DFT results

Within r²SCAN with spin-orbit coupling, lanthanum nickel dicarbide (space group Amm2, No. 38) is found to have an average band spin splitting at the Fermi energy calculated with r2SCAN of 57 meV.

Within r²SCAN with spin-orbit coupling, padmaite (BiPdSe) is found to have an average band spin splitting at the Fermi energy calculated with r2SCAN of 53 meV.

Pt2H (space group P-6m2) was studied in r²SCAN with spin-orbit coupling, where its average band spin splitting at the Fermi energy calculated with r2SCAN equals 60 meV.

BaIrGe₃ (space group I4mm, No. 107) was studied in r²SCAN with spin-orbit coupling, where its average band spin splitting at the Fermi energy calculated with r2SCAN equals 163 meV.

Within r²SCAN with spin-orbit coupling, NbMoIrPt (space group Pmm2, No. 25) is found to have an average band spin splitting at the Fermi energy calculated with r2SCAN of 83 meV.

Hf2Ni2Bi5 (space group R3m) was studied in r²SCAN with spin-orbit coupling, where its average band spin splitting at the Fermi energy calculated with r2SCAN equals 108 meV.

Sr₂Hg₃Pb (space group P3m1, No. 156) was studied in r²SCAN with spin-orbit coupling, where its average band spin splitting at the Fermi energy calculated with r2SCAN equals 79 meV.

Within r²SCAN with spin-orbit coupling, HgPbBi (space group P3m1, No. 156) is found to have an average band spin splitting at the Fermi energy calculated with r2SCAN of 167 meV.

Within r²SCAN with spin-orbit coupling, HfMoSe₄ (space group Pm, No. 6) is found to have an average band spin splitting at the Fermi energy calculated with r2SCAN of 79 meV.

AuSnSe (space group P2₁3, No. 198) was studied in r²SCAN with spin-orbit coupling, where its average band spin splitting at the Fermi energy calculated with r2SCAN equals 21 meV.